First-principles data

| Crystal | Theory | Shortest interatomic distance across the interface [Å] | Interfacial dipole [eV] |
|---|---|---|---|
| YAg(100) on a CaSO4(010) substrate | r2SCAN+rVV10 | 2.62 | 1.33 |